First-principles data

According to r²SCAN, an O atom (bonded to 4 In; 3.71 Å from the defect) at an O vacancy holding two H (charge +2; as one H on metal and a hydroxyl; the missing O was bonded to 1 In and 2 Ga; nearest metals Ga at 2.0 Å, Ga at 2.1 Å, In at 2.4 Å, In at 3.0 Å and Ga at 3.7 Å) in amorphous In-Ga oxide (In:Ga = 2:1) (remark: not checked against measurements; a learned potential made the glass; without the cell's charged background, about 0.2 eV higher per unit of positive charge; with the core hole its sign may differ) has an initial-state O 1s binding-energy shift (relative to its element's mean in the defect-free film) of 0.10 eV and an initial-state O 1s binding-energy shift (relative to the same atom without the defect) of 0.12 eV. At the r²SCAN level, an O atom (bonded to 3 In; 1.89 Å from the defect) at interstitial H (charge +1; as a hydroxyl; nearest metals In at 2.5 Å, Zn at 2.5 Å, In at 2.6 Å, In at 2.8 Å and In at 3.0 Å) in amorphous indium gallium zinc oxide with an atomic ratio of In:Ga:Zn = 4:1:1 (remark: not checked against measurements; a learned potential made the glass; without the cell's charged background, about 0.2 eV higher per unit of positive charge; with the core hole its sign may differ) shows an initial-state O 1s binding-energy shift (relative to its element's mean in the defect-free film) of -0.07 eV and an initial-state O 1s binding-energy shift (relative to the same atom without the defect) of 0.21 eV. According to r²SCAN, an O atom (bonded to 3 Ga; 2.96 Å from the defect) at interstitial H (charge -1; as a hydroxyl; nearest metals Ga at 2.4 Å, Zn at 2.5 Å, Zn at 2.7 Å, Ga at 3.2 Å and Ga at 3.2 Å) in a-Ga-Zn-O (cation ratio Ga:Zn = 2:1) (remark: not checked against measurements; a learned potential made the glass; metals trap two of the electrons; without the cell's charged background, about 0.2 eV higher per unit of positive charge; with the core hole its sign may differ) has an initial-state O 1s binding-energy shift (relative to its element's mean in the defect-free film) of 0.30 eV and an initial-state O 1s binding-energy shift (relative to the same atom without the defect) of -0.42 eV. At the r²SCAN level, an O atom (bonded to 1 Ga and 3 Zn; to 1 Ga and 2 Zn without the defect; 2.44 Å from the defect) at an O vacancy with one H 4.1 Å away (charge +1; as H on metal; the missing O was bonded to 2 Ga and 1 Zn; the metals nearest to the vacant site are Zn at 2.0 Å, Ga at 2.5 Å, Ga at 3.3 Å, In at 3.6 Å and In at 3.7 Å) in a-InGaZnO4 at a low density of 4.75 g/cm³ (remark: not checked against measurements; a learned potential made the glass; includes a lasting rearrangement of the glass; without the cell's charged background, about 0.2 eV higher per unit of positive charge; with the core hole its sign may differ) shows an initial-state O 1s binding-energy shift (relative to its element's mean in the defect-free film) of 0.28 eV and an initial-state O 1s binding-energy shift (relative to the same atom without the defect) of 0.54 eV. According to r²SCAN, an O atom (bonded to 4 In; 3.24 Å from the defect) at an O vacancy holding two H (charge 0; as two H on metals; the missing O was bonded to 3 In and 1 Ga; nearest metals Ga at 1.8 Å, In at 2.3 Å, In at 2.4 Å, In at 2.5 Å and In at 3.6 Å) in amorphous indium gallium zinc oxide with an atomic ratio of In:Ga:Zn = 10:1:1 (remark: not checked against measurements; a learned potential made the glass; includes a lasting rearrangement of the glass; with the core hole its sign may differ) has an initial-state O 1s binding-energy shift (relative to its element's mean in the defect-free film) of 0.13 eV and an initial-state O 1s binding-energy shift (relative to the same atom without the defect) of 0.02 eV. According to r²SCAN, an O atom (bonded to 3 Ga; 3.51 Å from the defect) at an O vacancy (charge 0; the missing O was bonded to 1 In and 2 Ga; nearest metals Ga at 1.4 Å, In at 1.7 Å, Ga at 2.6 Å, Ga at 3.5 Å and Ga at 3.5 Å) in a-In-Ga-O (cation ratio In:Ga = 1:5) (remark: not checked against measurements; a learned potential made the glass; includes a lasting rearrangement of the glass; with the core hole its sign may differ) has an initial-state O 1s binding-energy shift (relative to its element's mean in the defect-free film) of 0.30 eV and an initial-state O 1s binding-energy shift (relative to the same atom without the defect) of -0.01 eV. At the r²SCAN level, an O atom (bonded to 4 Zn; 3.16 Å from the defect) at interstitial H (charge -1; as a hydroxyl; nearest metals Zn at 2.4 Å, In at 2.6 Å, In at 2.7 Å, Ga at 2.9 Å and Zn at 2.9 Å) in amorphous indium gallium zinc oxide with an atomic ratio of In:Ga:Zn = 1:1:2 (remark: not checked against measurements; a learned potential made the glass; it may ionize in a larger cell; metals trap two of the electrons, and in HSE06 such forms are almost never as stable as charge +1; includes a lasting rearrangement of the glass; without the cell's charged background, about 0.2 eV higher per unit of positive charge; with the core hole its sign may differ) shows an initial-state O 1s binding-energy shift (relative to its element's mean in the defect-free film) of 0.10 eV and an initial-state O 1s binding-energy shift (relative to the same atom without the defect) of -0.19 eV. According to r²SCAN, an O atom (bonded to 3 In; 2.85 Å from the defect) at interstitial H (charge +1; as a hydroxyl; nearest metals In at 2.5 Å, In at 2.6 Å, In at 2.7 Å, In at 2.8 Å and Zn at 2.9 Å) in a-In-Zn-O (cation ratio In:Zn = 5:1) (remark: not checked against measurements; a learned potential made the glass; without the cell's charged background, about 0.2 eV higher per unit of positive charge; with the core hole its sign may differ) has an initial-state O 1s binding-energy shift (relative to its element's mean in the defect-free film) of -0.13 eV and an initial-state O 1s binding-energy shift (relative to the same atom without the defect) of -0.03 eV. According to r²SCAN, an O atom (bonded to 1 In and 2 Ga; 2.74 Å from the defect) at an O vacancy holding two H (charge 0; as two H on metals; the missing O was bonded to 1 In, 1 Ga and 1 Zn; nearest metals Ga at 1.8 Å, Zn at 1.9 Å, In at 2.2 Å, Ga at 3.2 Å and Ga at 3.5 Å) in amorphous indium gallium zinc oxide with an atomic ratio of In:Ga:Zn = 3:2:1 (remark: not checked against measurements; a learned potential made the glass; with the core hole its sign may differ) has an initial-state O 1s binding-energy shift (relative to its element's mean in the defect-free film) of 0.34 eV and an initial-state O 1s binding-energy shift (relative to the same atom without the defect) of -0.07 eV. At the r²SCAN level, an O atom (bonded to 1 Ga and 2 Zn; 2.96 Å from the defect) at an O vacancy (charge 0; the missing O was bonded to 1 Ga and 3 Zn; nearest metals Zn at 1.7 Å, Zn at 1.7 Å, Zn at 1.9 Å, Ga at 2.1 Å and Ga at 3.3 Å) in amorphous In-Ga-Zn oxide (In:Ga:Zn = 1:3:6) (remark: not checked against measurements; a learned potential made the glass; with the core hole its sign may differ) shows an initial-state O 1s binding-energy shift (relative to its element's mean in the defect-free film) of -0.37 eV and an initial-state O 1s binding-energy shift (relative to the same atom without the defect) of 0.01 eV. According to r²SCAN, an O atom (bonded to 4 Zn; 3.31 Å from the defect) at interstitial H (charge -1; as H on metal; nearest metals In at 1.8 Å, Zn at 1.8 Å, Zn at 2.8 Å, Zn at 2.9 Å and Zn at 3.0 Å) in amorphous In-Zn oxide (In:Zn = 1:5) (remark: not checked against measurements; a learned potential made the glass; usually not the lowest form at this charge; without the cell's charged background, about 0.2 eV higher per unit of positive charge; with the core hole its sign may differ) has an initial-state O 1s binding-energy shift (relative to its element's mean in the defect-free film) of 0.02 eV and an initial-state O 1s binding-energy shift (relative to the same atom without the defect) of -0.01 eV. According to r²SCAN, an O atom (bonded to 1 Ga and 3 Zn; 3.08 Å from the defect) at interstitial H (charge -1; as a hydroxyl; nearest metals Ga at 2.3 Å, Zn at 2.4 Å, Zn at 2.6 Å, Zn at 2.7 Å and Zn at 2.9 Å) in amorphous Ga-Zn oxide (Ga:Zn = 1:1) (remark: not checked against measurements; a learned potential made the glass; metals trap two of the electrons; without the cell's charged background, about 0.2 eV higher per unit of positive charge; with the core hole its sign may differ) has an initial-state O 1s binding-energy shift (relative to its element's mean in the defect-free film) of 0.58 eV and an initial-state O 1s binding-energy shift (relative to the same atom without the defect) of 0.01 eV. According to r²SCAN, an O atom (bonded to 3 In and 1 Ga; 3.91 Å from the defect) at an O vacancy (charge +2; the missing O was bonded to 3 In and 1 Ga; nearest metals Ga at 2.3 Å, In at 2.3 Å, In at 2.4 Å, In at 2.7 Å and Ga at 2.9 Å) in amorphous In-Ga oxide (In:Ga = 1:2) (remark: not checked against measurements; a learned potential made the glass; without the cell's charged background, about 0.2 eV higher per unit of positive charge; with the core hole its sign may differ) has an initial-state O 1s binding-energy shift (relative to its element's mean in the defect-free film) of -0.43 eV and an initial-state O 1s binding-energy shift (relative to the same atom without the defect) of -0.20 eV. At the r²SCAN level, an O atom (bonded to 1 Ga and 3 Zn; to 1 Ga and 2 Zn without the defect; 2.71 Å from the defect) at an O vacancy (charge 0; the missing O was bonded to 4 Zn; nearest metals Zn at 1.5 Å, Zn at 1.6 Å, Zn at 1.9 Å, Zn at 2.2 Å and Zn at 3.1 Å) in a-Ga-Zn-O (cation ratio Ga:Zn = 1:2) (remark: not checked against measurements; a learned potential made the glass; with the core hole its sign may differ) shows an initial-state O 1s binding-energy shift (relative to its element's mean in the defect-free film) of -0.13 eV and an initial-state O 1s binding-energy shift (relative to the same atom without the defect) of 0.17 eV. According to r²SCAN, an O atom (bonded to 2 In and 2 Zn; 3.80 Å from the defect) at an O vacancy holding one H (charge -1; as H on metal; the missing O was bonded to 1 In and 3 Zn; nearest metals Zn at 1.9 Å, Zn at 2.0 Å, Zn at 2.1 Å, In at 2.2 Å and Zn at 3.1 Å) in a-In-Zn-O (cation ratio In:Zn = 1:3) (remark: not checked against measurements; a learned potential made the glass; it may ionize in a larger cell; metals trap two of the electrons, and in HSE06 such forms are almost never as stable as charge +1; without the cell's charged background, about 0.2 eV higher per unit of positive charge; with the core hole its sign may differ) has an initial-state O 1s binding-energy shift (relative to its element's mean in the defect-free film) of -0.42 eV and an initial-state O 1s binding-energy shift (relative to the same atom without the defect) of -0.08 eV. According to r²SCAN, an O atom (bonded to 4 In; 2.91 Å from the defect) at interstitial H (charge -1; as H on metal; nearest metals In at 1.7 Å, In at 3.1 Å, In at 3.1 Å, In at 3.2 Å and In at 3.5 Å) in In2O3 (amorphous) (remark: not checked against measurements; a learned potential made the glass; usually not the lowest form at this charge; includes a lasting rearrangement of the glass; without the cell's charged background, about 0.2 eV higher per unit of positive charge; with the core hole its sign may differ) has an initial-state O 1s binding-energy shift (relative to its element's mean in the defect-free film) of -0.03 eV and an initial-state O 1s binding-energy shift (relative to the same atom without the defect) of 0.22 eV. According to r²SCAN, an O atom (bonded to 2 In and 2 Ga; to 1 In and 2 Ga without the defect; 3.32 Å from the defect) at interstitial H (charge -1; as a hydroxyl; nearest metals Zn at 2.3 Å, Zn at 2.4 Å, In at 2.6 Å, Ga at 2.6 Å and Ga at 2.7 Å) in amorphous indium gallium zinc oxide with an atomic ratio of In:Ga:Zn = 2:3:1 (remark: not checked against measurements; a learned potential made the glass; metals trap two of the electrons, and in HSE06 such forms are almost never as stable as charge +1; includes a lasting rearrangement of the glass; without the cell's charged background, about 0.2 eV higher per unit of positive charge; with the core hole its sign may differ) has an initial-state O 1s binding-energy shift (relative to its element's mean in the defect-free film) of -0.16 eV and an initial-state O 1s binding-energy shift (relative to the same atom without the defect) of -0.42 eV. According to r²SCAN, an O atom (bonded to 1 In and 2 Ga; 3.89 Å from the defect) at an O vacancy holding one H (charge -1; as H on metal; the missing O was bonded to 2 Ga and 1 Zn; nearest metals Ga at 1.6 Å, Zn at 1.7 Å, Ga at 1.9 Å, Ga at 2.9 Å and Zn at 3.4 Å) in amorphous indium gallium zinc oxide with an atomic ratio of In:Ga:Zn = 1:3:2 (remark: not checked against measurements; a learned potential made the glass; it may ionize in a larger cell; metals trap two of the electrons, and in HSE06 such forms are almost never as stable as charge +1; without the cell's charged background, about 0.2 eV higher per unit of positive charge; with the core hole its sign may differ) has an initial-state O 1s binding-energy shift (relative to its element's mean in the defect-free film) of 0.03 eV and an initial-state O 1s binding-energy shift (relative to the same atom without the defect) of -0.04 eV.